Computed values

Within DFT (PBE), ReNiP [P-62m] is found to have an average DOS within approximately ±0.2 eV of the Fermi level of 0.541 states/eV per atom.